{"compound": "orthorhombic CuPd₃La₄(1 1 0) surface", "space_group": "Pmm2, No. 25", "method": "r²SCAN", "surface energy σ [J/m²]": 0.88}
{"compound": "orthorhombic Sc₂TeSe₂", "space_group": "Immm, No. 71", "method": "HSE", "calculated bandgap [eV]": 1.48}
{"compound": "Pr2BiN", "space_group": "P4/nmm", "method": "r²SCAN", "crystal density [g/cm³]": 7.76, "decomposition energy ΔE_d (compound minus competing phases) [meV atom⁻¹]": 2, "DOS at the Fermi level [per eV per atom]": 0.12}
{"compound": "antiperovskite Mn3ZnN", "space_group": "Pm-3m", "system": "(100) surface", "method": "r²SCAN", "surface energy σ [J/m²]": 1.39}
{"compound": "MoZn5", "space_group": "Immm", "system": "(100) surface", "method": "r²SCAN", "surface energy σ [J/m²]": 1.57}
{"compound": "LaTaO4", "space_group": "Pbcm", "method": "HSE", "calculated bandgap [eV]": 4.20}
{"compound": "tetragonal ZnPrSbO", "space_group": "P4/nmm, No. 129", "method": "r²SCAN+rVV10", "E_f [eV atom⁻¹]": -1.86}
{"compound": "cubic ZnIr₂Si", "space_group": "Fm3̄m, No. 225", "method": "r²SCAN", "calculated bandgap [eV]": 0.00}